DFT results

With GGA-PBEsol, we obtain for bct elemental silicon (space group #139) (under 6 GPa) a calculated E_gap of 0.00 eV. When Si (adamantine, Fd-3m) at ambient pressure is measured, the band gap is 1.12 eV (300 K). With DSH, we obtain for IrRbTe₂ (space group #194) a calculated E_gap of 1.56 eV. With evGW0@r²SCAN, we obtain for MgZnO2 (space group R3m) a calculated E_gap of 4.08 eV. In the lab, Mg0.5Zn0.5O (alloy) shows a band gap of 4.5 eV (film). With HSE12, we obtain for AlInHf₄ (space group #187) a calculated E_gap of 0.00 eV.